DFT results

Within binary-encounter-Bethe (BEB) theory on Hartree-Fock orbitals with an ωB97M-V threshold, gaseous InMe3(py) (name: trimethyl(pyridine)indium) (remark: not checked against measurements) is found to have a σ_max (total electron-impact ionization) of 25.2 Å² and an electron ionization (EI) cross-section peak energy of 75 eV.
gaseous c-C3F6O (name: hexafluoropropylene oxide) was studied in binary-encounter-Bethe (BEB) theory on Hartree-Fock orbitals with an ωB97M-V threshold, where its σ_max (total electron-impact ionization) equals 10.3 Å².
Within binary-encounter-Bethe (BEB) theory on Hartree-Fock orbitals with an ωB97M-V threshold, gaseous SnH3(NiPr2) (name: (diisopropylamido)trihydridotin) (remark: not checked against measurements) is found to have a σ_max (total electron-impact ionization) of 23.0 Å² and an electron ionization (EI) cross-section peak energy of 72 eV.
Within binary-encounter-Bethe (BEB) theory on Hartree-Fock orbitals with an ωB97M-V threshold, gaseous Hf(NEtMe) (name: (ethylmethylamido)hafnium) (remark: not checked against measurements; Hartree-Fock's electronic state may differ from DFT's) is found to have a σ_max (total electron-impact ionization) of 16.5 Å² and an electron ionization (EI) cross-section peak energy of 64 eV.
Within binary-encounter-Bethe (BEB) theory on Hartree-Fock orbitals with an ωB97M-V threshold, gaseous GeClBr (name: bromochlorogermylene) (remark: not checked against measurements) is found to have a σ_max (total electron-impact ionization) of 10.5 Å² and an electron ionization (EI) cross-section peak energy of 62 eV.
Within binary-encounter-Bethe (BEB) theory on Hartree-Fock orbitals with an ωB97M-V threshold, gaseous TaOF3 (name: trifluorooxotantalum) (remark: not checked against measurements; Hartree-Fock's electronic state may differ from DFT's) is found to have a σ_max (total electron-impact ionization) of 7.45 Å² and an electron ionization (EI) cross-section peak energy of 114 eV.
Within binary-encounter-Bethe (BEB) theory on Hartree-Fock orbitals with an ωB97M-V threshold, gaseous Ta(SH)4 (name: tetrakis(sulfanyl)tantalum) (remark: not checked against measurements; Hartree-Fock's electronic state may differ from DFT's) is found to have a σ_max (total electron-impact ionization) of 19.9 Å² and an electron ionization (EI) cross-section peak energy of 63 eV.
gaseous P(SiH3) (name: (silyl)phosphorus) was studied in binary-encounter-Bethe (BEB) theory on Hartree-Fock orbitals with an ωB97M-V threshold (remark: not checked against measurements), where its σ_max (total electron-impact ionization) equals 8.57 Å² and its electron ionization (EI) cross-section peak energy equals 56 eV.
gaseous HfCpMe2 (name: (cyclopentadienyl)dimethylhafnium) was studied in binary-encounter-Bethe (BEB) theory on Hartree-Fock orbitals with an ωB97M-V threshold (remark: not checked against measurements; Hartree-Fock's electronic state may differ from DFT's), where its σ_max (total electron-impact ionization) equals 21.9 Å² and its electron ionization (EI) cross-section peak energy equals 70 eV.
gaseous Ir(O)H2 (name: dihydridooxoiridium) was studied in binary-encounter-Bethe (BEB) theory on Hartree-Fock orbitals with an ωB97M-V threshold (remark: not checked against measurements; Hartree-Fock's electronic state may differ from DFT's), where its σ_max (total electron-impact ionization) equals 7.36 Å² and its electron ionization (EI) cross-section peak energy equals 82 eV.
gaseous ZrCl3(NHtBu) (name: (tert-butylamido)trichlorozirconium) was studied in binary-encounter-Bethe (BEB) theory on Hartree-Fock orbitals with an ωB97M-V threshold (remark: not checked against measurements; Hartree-Fock's electronic state may differ from DFT's), where its σ_max (total electron-impact ionization) equals 24.7 Å² and its electron ionization (EI) cross-section peak energy equals 76 eV.
gaseous W(NH3) (name: amminetungsten) was studied in binary-encounter-Bethe (BEB) theory on Hartree-Fock orbitals with an ωB97M-V threshold (remark: not checked against measurements; Hartree-Fock's electronic state may differ from DFT's), where its σ_max (total electron-impact ionization) equals 10.5 Å² and its electron ionization (EI) cross-section peak energy equals 53 eV.